| formula | space group | case | theory | result |
|---|---|---|---|---|
| La2ScV | Pmm2 | - | PBE | density of electronic states g(E) within roughly 0.2 eV on either side of the Fermi level 1.196 states/eV per atom; average Fermi velocity 2.276 10⁵ m/s; spin polarization ratio near the Fermi energy -14.72 %; maximum local spin moment 2.103 μB |
| InAl2N3 | Cm | - | PBE | average electron effective mass 0.22 mₑ |
| GaAlSb2 | Cm | uniaxial [001] strain of -0.8% | PET-OMAD-S (machine-learned potential) | strain-induced change in total energy 0.358 meV/atom; axial stress under uniaxial loading (tensile positive) -0.492 GPa |
| In2PCl | R3m | - | PET-OMAD-S+D3(BJ) (machine-learned potential) | G_Hill 9.91 GPa; polycrystalline Young's modulus (Hill) 26.41 GPa; single-crystal elastic constant C11 53.22 GPa; single-crystal elastic constant C12 27.95 GPa; single-crystal elastic constant C13 20.13 GPa; single-crystal elastic constant C33 23.60 GPa |
| alpha-Rh2As | - | - | PBEsol | computed band gap 0.0 eV |
| InGaS2 | P-6m2 | under biaxial strain of +1.5% in the (0001) plane | PBE0@PBE | computed direct gap Eg,dir 2.215 eV |
| GaAlBN3 | P3m1 | - | r2SCAN | hole effective mass mh* harmonically averaged over directions 0.566 mₑ |
| VSnS4 | P3m1 | under biaxial strain of -2.25% in the (0001) plane, other dimensions fixed | PBEsol | maximum local spin moment 1.014 μB |